ordered ZrGe0.25Si0.75 [P2_1/m, no. 11] was studied in r2SCAN, where its crystallographic density Dx equals 6.04 g/cm^3, its energy above the convex hull of competing phases equals 5 meV/atom, its cohesive energy Ec equals 6.03 eV atom⁻¹ and its DOS at EF equals 0.20 per eV per atom.